First-principles data

HSE06 predicts that a (0001) slab of Mo1 Ru2 [P63/mmc, no. 194] (t_film = 13.0 Å) (remark: doubtful: it includes the strain energy of another functional's geometry) has a surface formation energy of 2.10 J m-2. r²SCAN predicts that a (110) slab of Ba2 Ca1 O6 Ru1 [Fm-3m, no. 225] (t_film = 11.7 Å) (remark: not the ground state) has a surface formation energy of 0.96 J m-2. HISS gives the (100) surface of Hf2Ni2Sn [P42/mnm] (14.0 Å film) (remark: doubtful: it includes the strain energy of another functional's geometry) a surface formation energy of 2.16 J m-2. r²SCAN predicts that a (100) slab of Ge3 Ru4 V1 [I4/mmm, no. 139] (t_film = 8.4 Å) has a surface formation energy of 1.39 J m-2.